First-principles data

Calculations on wurtzite-structure Al0.67Sc0.33N with 8.33% of its cation sites occupied by In (stress-free, one quasi-random Al28Sc16In4N48 cell) with r²SCAN+rVV10 (remark: this method missed its lab check) yield a kt² of 18.6 %.